First-principles data

[PBEsol] V2CS (P63/mmc): N(E) within ~0.2 eV of EF = 0.652 states/eV per atom, arithmetic mean of the Voigt and Reuss shear moduli = 123.9 GPa, E_VRH = 312.9 GPa, elastic constant C11 = 365.2 GPa, elastic constant C12 = 107.1 GPa, elastic constant C13 = 171.9 GPa
[vdW-DF-C09] monoclinic CBr3F3Si (C2/m), fixed CCl3F3Si cell: calculated VBM–CBM gap = 4.48 eV
[PBEsol] monoclinic Mg2Al2FeS6 (C2/m): N(E) within ~0.4 eV of EF = 0.363 states/eV per atom, degree of spin polarisation around EF = -77.24 %, maximum atom-resolved spin moment = 3.305 Bohr magnetons
[r²SCAN] monoclinic PbCdSn4Se6 (P2/m), at 6 GPa: lattice constant a = 7.170 Å, unit-cell parameter b = 4.128 Å, cell length c = 9.993 Å, ρ_calc = 7.120 g/cm^3, average nearest-neighbour interatomic distance = 2.876 Å, average distance from the Se site to its 6 nearest neighbors = 2.911 Å
[LDA] triclinic Fe2Si8As3P5 (P1), P1 chemical order, 42% hetero-pairs (remark: doubtful: it includes the strain energy of another functional's geometry): total energy minus that of the P1 configuration in which 58% of pairs are unlike = 0.945 meV per atom
[PET-MAD-S 1.6 (machine-learned potential)] In4NP2Sb (Pm): E_f = -0.08 eV/atom
[SCAN+rVV10] monoclinic Cd6S2Se3Te (Cm): calculated VBM–CBM gap = 0.65 eV
[revM06] tetragonal In2SnTe (I-42d): calculated lowest direct band-gap energy E_dir = 1.506 eV